Calculated properties

hexagonal Lu6MoSb2 (P-62m); r2SCAN+rVV10; main component Vzz of the EFG tensor at Mo: 9.60 ×10²¹ V/m²; asymmetry parameter η of the Mo EFG tensor: 0.00; Mo quadrupolar coupling magnitude: 5.11 MHz; Mo NQR frequency ν_NQR (highest line): 1.53 MHz; main component Vzz of the EFG tensor at Sb: 0.04 ×10²¹ V/m²; asymmetry parameter η of the Sb EFG tensor: 0.00
monoclinic ordered CuSe0.5S1.5 (Pm); r2SCAN meta-GGA; main component Vzz of the EFG tensor at Se: 41.3 ×10²¹ V/m²; asymmetry parameter η of the Se EFG tensor: 0.19
rhombohedral Ti2RhN (R-3m); r2SCAN meta-GGA; main component Vzz of the EFG tensor at N: 0.08 ×10²¹ V/m²; asymmetry parameter η of the N EFG tensor: 0.00; N quadrupolar coupling magnitude: 0.038 MHz; N NQR frequency ν_NQR (highest line): 0.029 MHz
Th5GeSb4 (I4/m); r2SCAN+rVV10; main component Vzz of the EFG tensor at Ge: 3.51 ×10²¹ V/m²; asymmetry parameter η of the Ge EFG tensor: 0.00; Ge quadrupolar coupling magnitude: 16.6 MHz; Ge NQR frequency ν_NQR (highest line): 2.77 MHz; main component Vzz of the EFG tensor at Sb: 2.69 ×10²¹ V/m²; asymmetry parameter η of the Sb EFG tensor: 0.10
La3Pd4Ga2 (C2/m); r2SCAN meta-GGA; main component Vzz of the EFG tensor at Ga: 6.28 ×10²¹ V/m²; asymmetry parameter η of the Ga EFG tensor: 0.43; Ga quadrupolar coupling magnitude: 26.0 MHz; Ga NQR frequency ν_NQR (highest line): 13.4 MHz
monoclinic La3PSe2 (C2/c); r2SCAN+rVV10; main component Vzz of the EFG tensor at P: -0.63 ×10²¹ V/m²; asymmetry parameter η of the P EFG tensor: 0.07
orthorhombic CrAsSe3 (Pnma); r2SCAN+rVV10; main component Vzz of the EFG tensor at Cr: -1.02 ×10²¹ V/m²; asymmetry parameter η of the Cr EFG tensor: 0.98; Cr quadrupolar coupling magnitude: 3.70 MHz; Cr NQR frequency ν_NQR (highest line): 2.12 MHz; main component Vzz of the EFG tensor at As: -13.6 ×10²¹ V/m²; asymmetry parameter η of the As EFG tensor: 0.03
PtAu14In (Amm2); r2SCAN meta-GGA; main component Vzz of the EFG tensor at In: -6.70 ×10²¹ V/m²; asymmetry parameter η of the In EFG tensor: 0.06; In quadrupolar coupling magnitude: 125 MHz; In NQR frequency ν_NQR (highest line): 20.8 MHz